First-principles data

Calculations on PdCsO6Cl [P312] with r2SCAN yield an atomic volume of 15.4 Å^3/atom.
With OFR2, we obtain for LaYAuPd [F-43m] (on the lattice of LaYIrPd) a DOS within ~0.2 eV of EF of 0.766 states/eV per atom and a Fermi velocity averaged over the Fermi surface of 4.657 10⁵ m/s.
With MACE-MPA-0 (machine-learned potential), we obtain for ordered Sn0.75Ge0.25Te [Pm-3m] an atomic volume of 31.3 Å^3/atom.
With PBEsol, we obtain for Mg4SSeTe2 [R3m] an E_form of -1.03 eV per atom.
With HSE06+D3(BJ), we obtain for BiY3Se4F4 [P3m1] a conduction-band effective mass of 0.35 mₑ.
With PBEsol, we obtain for Ag2Y2Te3Se [Cm] a bulk modulus K of 48 GPa.
With PET-OMAD-S (machine-learned potential), we obtain for AgIn3As2Se2 [P-4m2] a lowest optical phonon frequency at Γ (imaginary shown as negative) of 37.13 cm^-1, a lattice thermal conductivity (κxx + κyy + κzz)/3 at 300 K of 2.784 W/(m·K), an in-plane (⊥ c) lattice thermal conductivity at 300 K of 3.112 W/(m·K), a κph ∥ c at 300 K of 2.129 W/(m·K) and a mean phonon thermal conductivity κph at 300 K, excluding phonon-isotope scattering of 2.793 W/(m·K).
With PET-OMat-S (machine-learned potential), we obtain for CdCu2SiS2Te2 [C2] (+2% uniaxial strain along [001]) an atomic volume of 23.8 Å^3/atom.
With optB88-vdW, we obtain for Ba2BiSbO6 [R-3] (+1% biaxial strain in the (0001) plane) a calculated Eg^dir of 2.802 eV.
With MACE-MPA-0 (machine-learned potential), we obtain for BiPtBaO6 [P312] (-0.5% uniaxial strain along [11-20]) an atomic volume of 17.3 Å^3/atom.
With LDA, we obtain for Nb3HfC4 [Pm-3m] an E_form of -0.76 eV per atom.
Calculations on Hg4S3Te [P3m1] with PET-OMAD-S (machine-learned potential) yield an atomic volume of 27.4 Å^3/atom.
Calculations on Zn4ScCa [Pmmm] (+1% biaxial strain in the (001) plane) with r2SCAN yield an atomic volume of 19.1 Å^3/atom.
With HSE06+D3(BJ), we obtain for Rh3P3I4Cl2 [Cm] a calculated bandgap of 1.07 eV.
With LDA, we obtain for CdVI4 [C2/m] a highest spin moment of any atom of 2.561 μ_B.
Calculations on SnThTl2S4 [P2/m] with HSE06 yield an E_form of -1.08 eV per atom.
With HSE06+D3(BJ), we obtain for ZrTeHBr [R3m] a calculated bandgap of 1.94 eV.
Calculations on GaAlB2P4 [Pm] with HSE12s yield a calculated Eg^dir of 1.343 eV.
Calculations on AlRh2Mg [P4/mmm] with HISS yield an atomic volume of 13.7 Å^3/atom.
Calculations on ordered PbS0.4Se0.6 [R-3m] with r2SCAN yield a lowest optical phonon frequency at Γ (imaginary shown as negative) of 22.48 cm^-1.
Calculations on RuFe5 [C2/m] with MACE-MPA-0 (machine-learned potential) yield a bulk modulus K of 185 GPa.
Calculations on Al3In3NP5 [P3m1] (+1.5% uniaxial strain along [1-100], other dimensions held) with CHGNet 0.3.0 (machine-learned potential) yield a lowest optical phonon frequency at Γ (imaginary shown as negative) of 17.69 cm^-1.
Calculations on CsScO2 [R-3m] with PET-MAD-S 1.6 (machine-learned potential) (remark: without LO-TO splitting) yield a top zone-centre optical mode of 489 cm^-1.
With HSE06, we obtain for Na3AsSe4 [I-43m] (on the lattice of Na3PSe4) a mean NN distance of 2.575 Å and a mean bond length between the As site and its 4 nearest neighbours of 2.322 Å.